r2SCAN gives rhombohedral Ca4PdAg2 (space group R-3m, no. 166) a mean Bader basin volume (Ca) of 16.7 Å³, a mean Bader basin volume (Pd) of 34.0 Å³ and a mean Bader basin volume (Ag) of 45.0 Å³.

r2SCAN gives hexagonal BaPd3In2 (space group P6/mmm, no. 191) a mean Bader basin volume (Ba) of 26.5 Å³, a mean Bader basin volume (Pd) of 22.4 Å³ and a mean Bader basin volume (In) of 19.2 Å³.

r²SCAN+rVV10 gives trigonal Ac2SeS2 (space group P-3m1, no. 164) a mean Bader basin volume (Ac) of 25.5 Å³, a mean Bader basin volume (Se) of 38.2 Å³ and a mean Bader basin volume (S) of 31.9 Å³.

r²SCAN+rVV10 gives Ge5Te4S (space group Imm2) a mean Bader basin volume (Ge) of 20.3 Å³, a mean Bader basin volume (Te) of 32.4 Å³ and a mean Bader basin volume (S) of 27.0 Å³.

r2SCAN gives Tm5NiPb3 (space group P63/mcm) a mean Bader basin volume (Tm) of 18.0 Å³, a mean Bader basin volume (Ni) of 22.8 Å³ and a mean Bader basin volume (Pb) of 39.0 Å³.

r²SCAN+rVV10 gives monoclinic Cs2NiP2S6 (space group P21/c, no. 14) a mean Bader basin volume (Cs) of 36.5 Å³, a mean Bader basin volume (Ni) of 11.0 Å³, a mean Bader basin volume (P) of 10.2 Å³ and a mean Bader basin volume (S) of 30.0 Å³.

r2SCAN gives orthorhombic Nb13Pt3 (space group Amm2, no. 38) a mean Bader basin volume (Nb) of 16.4 Å³ and a mean Bader basin volume (Pt) of 22.0 Å³.

r2SCAN gives AgIrS2 (space group P2/c) a mean Bader basin volume (Ag) of 23.2 Å³, a mean Bader basin volume (Ir) of 15.6 Å³ and a mean Bader basin volume (S) of 18.6 Å³.

r2SCAN predicts that monoclinic Ni8RhPt2 (space group C2/m, no. 12) has a mean Bader basin volume (Ni) of 10.4 Å³, a mean Bader basin volume (Rh) of 14.6 Å³ and a mean Bader basin volume (Pt) of 16.3 Å³.

r²SCAN+U gives trigonal NaMgCrF6 (space group P-31c, no. 163) a mean Bader basin volume (Na) of 8.4 Å³, a mean Bader basin volume (Mg) of 4.5 Å³, a mean Bader basin volume (Cr) of 7.5 Å³ and a mean Bader basin volume (F) of 15.2 Å³.

r2SCAN predicts that cubic NiRuZnAl (space group F-43m, no. 216) has a mean Bader basin volume (Ni) of 13.6 Å³, a mean Bader basin volume (Ru) of 20.1 Å³, a mean Bader basin volume (Zn) of 10.7 Å³ and a mean Bader basin volume (Al) of 5.7 Å³.

r2SCAN predicts that orthorhombic La3NiN (space group Pnma, no. 62) has a mean Bader basin volume (La) of 24.9 Å³, a mean Bader basin volume (Ni) of 28.4 Å³ and a mean Bader basin volume (N) of 15.5 Å³.